With WC, we obtain for orthorhombic HfSi (hafnium monosilicide) (Cmcm) (remark: doubtful) a mean Fermi speed of 5.210 10⁵ m/s.

With PBEsol, we obtain for tetragonal BeCu2SnTe4 (I-4) (-0.8% [100] uniaxial strain) an energy relative to the unstrained structure of 0.242 meV per atom and a uniaxial stress (tension positive) of -0.364 GPa.

Calculations on trigonal Ta3W2Ti (P3m1) with HSE06 yield an electronic density of states near the Fermi level (within about 0.2 eV) of 0.834 states/eV per atom.

Calculations on MgPt6Ag (Fm-3m) with rSCAN (remark: doubtful) yield an electronic density of states near the Fermi level (within about 0.2 eV) of 0.784 states/eV per atom.

With BEEF-vdW, we obtain for tetragonal BaNiSnGe2 (I4mm) an E_f of -0.42 eV/atom.

Calculations on monoclinic CaTeO4 (calcium tellurate) (P2/c) (lattice fixed to that of CaWO4) with DD-PBE0+SOC yield a calculated band-gap energy of 5.05 eV.

With r2SCAN, we obtain for NaLaSnO4 (P4/nmm) a hole conductivity effective mass (directional harmonic mean) of 4.213 m_0.

Calculations on trigonal PdAuIn2 (P-3m1) ((0001) biaxial strain, ε = -3%) with r2SCAN yield an electronic density of states near the Fermi level (within about 0.2 eV) of 0.469 states/eV per atom, a mean Fermi speed of 8.559 10⁵ m/s, an energy relative to the unstrained structure of 12.87 meV per atom and a ⟨σ∥⟩ (tension positive) of -2.587 GPa.

Calculations on orthorhombic Al4PAs3 (Amm2) (under 6 GPa pressure) with PBEsol (remark: without LO-TO splitting) yield a highest phonon wavenumber at q = 0 (without LO–TO splitting) of 442 cm^-1.

Calculations on rhombohedral BaPdAu2 (R-3m) with HSE06 yield a calculated band-gap energy of 0.00 eV.

Calculations on orthorhombic HfTiNi2W2 (Imm2) with WC (remark: doubtful: it includes the strain energy of another functional's geometry) yield an E_f of -0.10 eV/atom.

With r2SCAN, we obtain for orthorhombic CoRh (Amm2) a magnetization M of 1.45 μB per atom.

With r2SCAN+D3(BJ)-ATM, we obtain for Lu2Pd2PBiO2 (P4mm) (on the lattice of La2Pd2PBiO2) an electronic density of states near the Fermi level (within about 0.2 eV) of 0.585 states/eV per atom.

Calculations on hexagonal Zr3Pt2NiGa3 (P-62m) with PET-OMat-S (machine-learned potential) yield an E_f of -0.87 eV/atom.

With MACE-MPA-0 (machine-learned potential), we obtain for Al6WO12 (R-3) a softest optical mode frequency at q = 0 (negative if unstable) of 188.4 cm^-1.

With LDA, we obtain for tetragonal CuGeP2 (I-42d) a mean atomic volume of 18.0 Å^3/atom.

Calculations on NbCu2Al (P63/mmc) with r2SCAN+D3(BJ)-ATM yield a mean atomic volume of 14.1 Å^3/atom.

Calculations on orthorhombic Mg2Pd2Al (Immm) with MACE-MPA-0 (machine-learned potential) yield a shear modulus (VRH average) of 30.96 GPa, a VRH-averaged elastic modulus E of 82.33 GPa, an isotropic Poisson ratio (VRH) of 0.330, a vL (polycrystal) of 4.746 km s⁻¹, an aggregate shear-wave velocity VS of 2.393 km s⁻¹ and an elastic-constant Debye temperature TD of 306.5 K.

Calculations on C15 LaPt2 with PBEsol yield an E_f of -1.07 eV/atom.

Calculations on CaBiAsO6 (P312) (-1% biaxial strain in the (11-20) plane) with RS-DDH yield a calculated band-gap energy of 4.04 eV.

With HSE06, we obtain for rhombohedral MgZnO2 (R-3m) (+1.6% [0001] uniaxial strain) a calculated band-gap energy of 3.95 eV. Experiment gives Mg0.5Zn0.5O (alloy) a band gap of 4.5 eV (film).

Calculations on tetragonal ScRuIn (I4mm) with HSE06 yield a calculated band-gap energy of 0.77 eV.

Calculations on hexagonal HfPd2Al (P63/mmc) with HSE06 yield an electronic density of states near the Fermi level (within about 0.4 eV) of 0.386 states/eV per atom.

With PBEsol, we obtain for SrCd2Ag3 (P6/mmm) a compression modulus of 68 GPa.